Calculated properties

- AlN(10-10) (clean surface), C atom (in C4F3; bonded to F and C, and to Al of the surface) of reacted hexafluorobutadiene (split into 3 × F (on Al) and C4F3 (on Al and N)), adsorbed at a surface density of 1.08 × 10¹⁴ per cm²: PBEsol ΔSCF on r²SCAN+rVV10 geometries (remark: its lab check passed, but had no case like this; other products may be lower) C 1s core-level binding energy (CLBE, from the surface's pre-adsorption vacuum level, aligned to one measured peak) 290.40 eV
- adsorbate-free W(110), C atom (bonded to H, 2 C and Ru; one of 5 alike) of intact adsorbed RuCpEt(CO)2, adsorbed at a surface density of 0.88 × 10¹⁴ per cm²: PBEsol ΔSCF on r²SCAN+rVV10 geometries (remark: its lab check passed, but had no case like this; a charge-transfer final state, so the main line may lie higher) BE(C 1s) relative to the Fermi edge with single-line experimental calibration 284.99 eV
- hydroxylated α-cristobalite SiO2(101) (single silanols, 4.9 OH/nm²), C atom (in C9H22O4V; bonded to H, O and 2 C; one of 3 alike) of the adsorbed product of the step O-H* + VO(OiPr)3 → O-V(OH)(OiPr)3*, adsorbed at a surface density of 0.61 × 10¹⁴ per cm²: HSE06 ΔSCF on r²SCAN+rVV10 geometries (remark: its lab check passed, but had no case like this; the product may have lower forms) C 1s core-level binding energy (CLBE, from the surface's pre-adsorption vacuum level, aligned to one measured peak) 292.07 eV
- Ir(111)-(2×2)-O (θ = 1/4, fcc sites), C atom (in C7H9Ru; bonded to H, 2 C and Ru; one of 4 alike) of the adsorbed product of the step Ru(EtCp)2 → Ru(EtCp)* + EtCp*, adsorbed at a surface density of 0.98 × 10¹⁴ per cm²: RPBE ΔSCF on r²SCAN+rVV10 geometries (remark: its lab check passed, but had no case like this; the product may have lower forms) BE(C 1s) relative to the Fermi edge with single-line experimental calibration 284.34 eV
- β-Si3N4(0001) with 6.0 F and 6.0 NH per nm², C atom (in C11H13Hf; bonded to H, 2 C and Hf; one of 10 alike) of reacted HfCp2Me2 (split into C11H13FHf (with F from the slab, with no bond to the surface) and CH3 (on Si)), adsorbed at a surface density of 0.67 × 10¹⁴ per cm²: r²SCAN ΔSCF on r²SCAN+rVV10 geometries (remark: its lab check passed, but had no case like this; other products may be lower) C 1s core-level binding energy (CLBE, from the surface's pre-adsorption vacuum level, aligned to one measured peak) 290.00 eV
- bare 4H-SiC(11-20), surface C atom (bonded to 3 Si, and to C of the adsorbate; level with the adsorbate-free surface's top heavy atom) beside intact adsorbed pyridine, coverage 0.93 per nm²: r²SCAN ΔSCF on r²SCAN+rVV10 geometries C 1s core-level binding energy (CLBE, from the surface's pre-adsorption vacuum level, aligned to one measured peak) 288.42 eV, C 1s relative binding energy (substrate line set to zero) 0.61 eV, C 1s initial-state shift vs. the substrate line 0.55 eV, C 1s core-level shift from the substrate line (final-state part only) 0.06 eV
- bare Ge(100), with buckled dimers (p(2×2)), C atom (bonded to H, 2 C and Mg; C-C 1.42 Å, C-Mg 2.33 Å; one of 5 alike) of intact adsorbed MgCp2, coverage 0.78 per nm²: r²SCAN ΔSCF on r²SCAN+rVV10 geometries (remark: its lab check passed, but had no case like this; partly dissociated, with a bond stretched by over 18%) C 1s core-level binding energy (CLBE, from the surface's pre-adsorption vacuum level, aligned to one measured peak) 289.24 eV
- clean (100) surface of silicon with p(2×2) ordering of buckled dimers, C atom (in C12H29N3Ta; bonded to 2 H, N and C; one of 4 alike) of reacted Ta(NtBu)(NEt2)3 (split into C12H29N3Ta (on Si) and C4H10N (on Si)), adsorbed at a surface density of 0.42 × 10¹⁴ per cm²: PBEsol ΔSCF on r²SCAN+rVV10 geometries (remark: its lab check passed, but had no case like this; other products may be lower) C 1s core-level binding energy (CLBE, from the surface's pre-adsorption vacuum level, aligned to one measured peak) 291.35 eV